First-principles data

Compound  Case  Functional  ²⁷Al quadrupolar coupling constant [MHz]  Voronoi spin population of the atom [electrons]
wurtzite AlN  Ca(Al)–Zn(Al) center, charge -1, spin 1/2, about Cs symmetry, nucleus: Al with 4 N at 1.86 to 1.89 Å, 1.86 Å from the atom with the most spin, mean of 2 alike  DD-PBE0 on HSE06 geometries  -4.13  -0.002